Simulation summary

With DFT-PBEsol, we obtain for Al_3 on clean Si(100)-p(2×2) with buckled dimers (lowest-lying isomer found, unreacted with the support) (remark: the same calculation in r2SCAN+rVV10 missed its lab check) a −E_form per atom of the adsorbed cluster, relative to isolated adatoms (positive = stable) of 0.46 eV, a binding energy of one atom to the rest of the adsorbed cluster, relative to an isolated adatom (positive if bound) of 0.57 eV, an energy per atom relative to the bulk metal of -0.01 eV and a mean adsorption energy per atom relative to free atoms (positive = exothermic) of 3.82 eV.
Calculations on Ti2 cluster on defective freestanding 1L-MoS2, with 1 of every 16 top-face S atoms missing (lowest-lying isomer found, unreacted with the support) with DFT-PBEsol (remark: the same calculation in r2SCAN+rVV10 missed its lab check; each separated part has a vacancy of its own; rests on an intact structure that is metastable against reacting with the surface; the flat form isn't level) yield a −E_form per atom of the adsorbed cluster, relative to isolated adatoms (positive = stable) of -1.10 eV and a binding energy of one atom to the rest of the adsorbed cluster, relative to an isolated adatom (positive if bound) of -2.20 eV.
Calculations on the Mo_5 cluster on α-cristobalite SiO2(101) with 4.9 Si-CH3 groups per nm² (lowest-lying isomer found, unreacted with the support) with DFT-PBEsol (remark: the same calculation in r2SCAN+rVV10 missed its lab check; rests on an intact structure that is metastable against reacting with the surface) yield a −E_form per atom of the adsorbed cluster, relative to isolated adatoms (positive = stable) of 3.61 eV, a binding energy of one atom to the rest of the adsorbed cluster, relative to an isolated adatom (positive if bound) of 5.02 eV and a dissociation energy into adsorbed 3-atom and 2-atom clusters of 5.53 eV.
Calculations on a supported Ti_6 cluster on a single layer of WSe2 (lowest-lying isomer found, unreacted with the support) with DFT-PBEsol (remark: the same calculation in r2SCAN+rVV10 missed its lab check; rests on an intact structure that is metastable against reacting with the surface) yield a −E_form per atom of the adsorbed cluster, relative to isolated adatoms (positive = stable) of 1.85 eV, a binding energy of one atom to the rest of the adsorbed cluster, relative to an isolated adatom (positive if bound) of 2.53 eV, an energy per atom relative to the bulk metal of 1.88 eV, a mean adsorption energy per atom relative to free atoms (positive = exothermic) of 3.95 eV, a dissociation energy into adsorbed 4-atom and 2-atom clusters of 3.24 eV and a dissociation energy into adsorbed 3-atom and 3-atom clusters of 1.41 eV.